Computed values

r2SCAN gives Cs2PoS2 (space group Immm) a volume of 35.4 Å³ per atom.
r2SCAN predicts that ScPd3H2 (space group No. 139) has a phonon-limited resistivity at 300 K of 12.6 μΩ cm.
PBEsol predicts that PdAl2 (space group No. 225) has a logarithmic mean energy of the phonons that couple of 17.7 meV, a London penetration depth without defects of 28 nm, a coherence length without defects of 4745 nm and a product of λ and the phonons' mean square energy of 223 meV².
r2SCAN gives Heusler Pd2HfSn a volume of 17.6 Å³ per atom.